DFT results

ordered Cs<sub>0.4</sub>Li<sub>0.6</sub>At(0 1 0) surface (space group C2/m, #12), 4.8-Å-thick slab / HSEsol / calculated E<sub>g</sub> (direct) 4.380 eV
γ′-Ni<sub>3</sub>Al (space group Pm-3m, #221), Sb atom occupying an Al lattice site, substituted fraction x = 1/8 / r2SCAN meta-GGA / mean density of states in a window of roughly ±0.4 eV centred on E<sub>F</sub> 0.607 states/eV per atom / spin polarization near the Fermi level -47.27 % / largest atomic spin magnetic moment 0.359 Bohr magnetons
ordered Mg<sub>0.25</sub>Zn<sub>0.75</sub>O, film, in (100) orientation,, ≈11 Å thick, Zn → Sn substitution at the outermost Zn sites / HSE06 hybrid DFT / calculated E<sub>g</sub> (direct) 2.843 eV
Sc<sub>3</sub>As<sub>2</sub>Se (space group C2/m, #12), Sn atom occupying an As lattice site, substituted fraction x = 1/10 / r2SCAN+D3(BJ) / mean density of states in a window of roughly ±0.4 eV centred on E<sub>F</sub> 0.280 states/eV per atom
HfCoSi<sub>2</sub>(1 0 0) surface (space group Cmcm, #63), 9.3-Å-thick slab / HSE06 hybrid DFT / mean density of states in a window of roughly ±0.2 eV centred on E<sub>F</sub> 0.359 states/eV per atom
CaRhZn (space group Pnma, #62) / DFT (PBEsol) / mean density of states in a window of roughly ±0.4 eV centred on E<sub>F</sub> 0.431 states/eV per atom
Ti<sub>4</sub>Co<sub>7</sub>Ge<sub>6</sub> (space group Im-3m, #229), neutral O interstitial, 34 atoms per supercell, pure elements as reference / r2SCAN meta-GGA / energy of formation -0.6 eV
Hf<sub>2</sub>RuZn (space group P4/mmm, #123) / DFT (PBEsol) (remark: doubtful) / average v<sub>F</sub> 3.580 10⁵ m/s